Task: estimate the DFT-PBE result for Ti2InC in P63/mmc.
Answer: electronic DOS in a window of about ±0.2 eV centered on the Fermi energy 0.305 states/eV per atom

Task: estimate the DFT-r2SCAN result for rhombohedral TiCrC$_{2}$ (11-20) in R-3m (film thickness 5.9 Å).
Answer: electronic DOS in a window of about ±0.2 eV centered on the Fermi energy 0.720 states/eV per atom

Task: estimate the DFT-PBEsol result for monoclinic RuNiGeSi (001) in P2$_{1}$ (film thickness 13.9 Å).
Answer: electronic DOS in a window of about ±0.2 eV centered on the Fermi energy 0.456 states/eV per atom

Q: What does rev-vdW-DF2 give for tetragonal MoGeSi (110) in I4mm (film thickness 9.2 Å)?
A: The electronic DOS in a window of about ±0.2 eV centered on the Fermi energy is 0.536 states/eV per atom.